DFT results

| compound | symmetry | case | theory | remark | ΔE_sub [eV] |
|---|---|---|---|---|---|
| Ba1 H3 Na1 Pd1 | P63/mmc | Li incorporated on the Na sublattice (Li_Na), 1 out of 6 | MACE-MPA-0 (machine-learned potential) | - | -0.29 |
| GeSiO4 | Cmmm | F substituting for O (next to 2 Ge and 1 Si), 1 in 16 | LDA | doubtful: it includes the strain energy of another functional's geometry | 2.23 |
| Al6 N1 P5 | P31m | C incorporated on the P sublattice (C_P) (site 1 of 2), 1 out of 15 | MACE-MPA-0 (machine-learned potential) | - | 1.43 |
| Mg1 O2 Zn1 | P3m1 | Y incorporated on the Mg sublattice (Y_Mg), -1.5% biaxial strain in the (0001) plane, 1/9 doping | PBEsol | - | -0.22 |
| TaSi4C5 | P3m1 | P substituting for C (site 3 of 5), 1 in 20 | PET-OMAD-S (machine-learned potential) | - | 0.43 |
| VTaNbC3 | P3m1 | Hf substituting for Nb, 1 in 4 | PET-OMAD-S (machine-learned potential) | - | -0.91 |
| Cd1 Li2 Pd1 | Fm-3m | Sb incorporated on the Pd sublattice (Sb_Pd), 1 out of 8 | PBEsol | - | -0.19 |
| Al5 As4 Sb1 | I-4 | Te incorporated on the Sb sublattice (Te_Sb), 1 out of 4 | PBEsol | doubtful: it includes the strain energy of another functional's geometry | 0.38 |